Simulation summary

YScCl6 [R3], sheet, 2 layers; HSE06 hybrid DFT (remark: doubtful: the reference from which the result counts may be unsound); CBM depth below vacuum: 3.48 eV
BiSb3Te6 [Pm, monoclinic], 2D sheet, N = 2 layers; r²SCAN+D4; CBM depth below vacuum: 4.21 eV